With DFT (r2SCAN), we obtain for K4H4TeS3 in P1 (remark: doubtful) an excess enthalpy over a mechanical mixture of P1 KHTe and P1 KHS of 9.847 meV atom⁻¹.